First-principles data

HSE06 run on AlRu2B2 (P4/mbm) finished: density of electronic states g(E) within roughly 0.2 eV on either side of the Fermi level = 0.247 states/eV per atom
GAM run on Mo2Ru3Ni (P-6m2) finished: density of electronic states g(E) within roughly 0.2 eV on either side of the Fermi level = 1.213 states/eV per atom, near-EF spin polarization = -20.95 %, largest single-site spin moment (m_max) = 0.582 μB
r²SCAN run on alpha-zirconium (P63/mmc) finished: density of electronic states g(E) within roughly 0.2 eV on either side of the Fermi level = 0.890 states/eV per atom, average band velocity magnitude at EF = 3.377 10⁵ m/s, ħω_p (directional average) = 4.035 eV, unscreened plasma energy in the basal plane = 3.895 eV, Drude ħω_p (c-axis component) = 4.301 eV, ρ0λ averaged over transport directions = 14.70 10⁻¹⁶ Ω m²
SG4 run on Hf3NbC2N2 (P-6m2) finished: density of electronic states g(E) within roughly 0.2 eV on either side of the Fermi level = 0.231 states/eV per atom
GGA-PBEsol run on Ba2Zn3Sn (Pmm2) finished: density of electronic states g(E) within roughly 0.2 eV on either side of the Fermi level = 0.698 states/eV per atom, Voigt–Reuss–Hill shear modulus = 17.55 GPa, VRH Young's modulus = 45.33 GPa, ħω_p (directional average) = 2.931 eV, ρ0λ averaged over transport directions = 26.75 10⁻¹⁶ Ω m², VRH Poisson's ratio = 0.292
LDA run on RuAgZn2 (Fm-3m) finished: density of electronic states g(E) within roughly 0.2 eV on either side of the Fermi level = 0.311 states/eV per atom, average band velocity magnitude at EF = 6.012 10⁵ m/s
LAK run on NiPt4Al5 (P4/mmm) finished: density of electronic states g(E) within roughly 0.2 eV on either side of the Fermi level = 0.343 states/eV per atom
HSE06 run on Ni2PtMn (P4/mmm) finished: density of electronic states g(E) within roughly 0.2 eV on either side of the Fermi level = 0.329 states/eV per atom, near-EF spin polarization = -38.82 %, Voigt–Reuss–Hill shear modulus = 66.98 GPa, VRH Young's modulus = 175.0 GPa, elastic tensor component C11 = 212.5 GPa, elastic tensor component C12 = 154.3 GPa
optB88-vdW run on InSnCu4 (F-43m) finished: density of electronic states g(E) within roughly 0.2 eV on either side of the Fermi level = 0.241 states/eV per atom
r²SCAN run on NaZrS2 (R-3m) finished: density of electronic states g(E) within roughly 0.2 eV on either side of the Fermi level = 0.396 states/eV per atom, average band velocity magnitude at EF = 5.178 10⁵ m/s, ħω_p (directional average) = 3.917 eV, unscreened plasma energy in the basal plane = 4.712 eV, Drude ħω_p (c-axis component) = 1.275 eV, ρ0λ averaged over transport directions = 18.21 10⁻¹⁶ Ω m²
BEEF-vdW run on BaSrGa2Sn2 (P4mm) finished: density of electronic states g(E) within roughly 0.2 eV on either side of the Fermi level = 0.657 states/eV per atom
r²SCAN+SOC run on Zn3Sc2Os (P4/mmm), using the Mg3Sc2Os cell parameters finished: density of electronic states g(E) within roughly 0.2 eV on either side of the Fermi level = 0.394 states/eV per atom
optB88-vdW run on CdCuOS (P4/nmm), +1.5% biaxial strain parallel to (100), zero out-of-plane strain finished: density of electronic states g(E) within roughly 0.2 eV on either side of the Fermi level = 0.334 states/eV per atom, energy relative to the unstrained structure = 2.814 meV per atom, direction-averaged in-plane stress σip (positive for tension) = 1.788 GPa
LDA run on CaAg2In (P4/mmm) finished: density of electronic states g(E) within roughly 0.2 eV on either side of the Fermi level = 0.446 states/eV per atom
rMS-RPBEl run on SrIr2B2 (Fddd) finished: density of electronic states g(E) within roughly 0.2 eV on either side of the Fermi level = 0.171 states/eV per atom
LAK run on Sc2AsTe (R-3m) finished: density of electronic states g(E) within roughly 0.2 eV on either side of the Fermi level = 0.479 states/eV per atom, average band velocity magnitude at EF = 4.559 10⁵ m/s
r²SCAN+SOC run on Ru2RhNiAl4 (Pmm2), -2% uniaxial strain along [100] (remark: doubtful: the average over energy may be far from the value at the Fermi level itself, and can even change the other way) finished: density of electronic states g(E) within roughly 0.2 eV on either side of the Fermi level = 0.210 states/eV per atom
GGA-PBEsol run on Pt2ZnGa2 (P-3m1) finished: density of electronic states g(E) within roughly 0.2 eV on either side of the Fermi level = 0.289 states/eV per atom, Voigt–Reuss–Hill shear modulus = 49.23 GPa, VRH Young's modulus = 133.7 GPa, elastic tensor component C11 = 215.1 GPa, elastic tensor component C12 = 116.9 GPa, elastic tensor component C13 = 123.5 GPa
r²SCAN run on Ga2AlPN2 (P3m1) finished: density of electronic states g(E) within roughly 0.2 eV on either side of the Fermi level = 0.057 states/eV per atom
r²SCAN run on Ti3Ir (Cmcm) finished: density of electronic states g(E) within roughly 0.2 eV on either side of the Fermi level = 0.789 states/eV per atom
GGA-PBEsol run on Sc4AsSe3 (Cmmm), +3% (001) biaxial strain finished: density of electronic states g(E) within roughly 0.2 eV on either side of the Fermi level = 0.475 states/eV per atom, energy relative to the unstrained structure = 16.74 meV per atom, direction-averaged in-plane stress σip (positive for tension) = 4.395 GPa
LDA run on In2AlGaN3P (Cm) finished: density of electronic states g(E) within roughly 0.2 eV on either side of the Fermi level = 0.096 states/eV per atom
LDA run on Pb7Si (R3m) finished: density of electronic states g(E) within roughly 0.2 eV on either side of the Fermi level = 0.201 states/eV per atom, Voigt–Reuss–Hill shear modulus = 16.14 GPa, VRH Young's modulus = 42.45 GPa, elastic tensor component C11 = 62.01 GPa, elastic tensor component C12 = 27.11 GPa, elastic tensor component C13 = 25.00 GPa
HSE06 run on Mg4LaY (F-43m), -3% (110) biaxial strain finished: density of electronic states g(E) within roughly 0.2 eV on either side of the Fermi level = 0.757 states/eV per atom, energy relative to the unstrained structure = 13.21 meV per atom, direction-averaged in-plane stress σip (positive for tension) = -2.593 GPa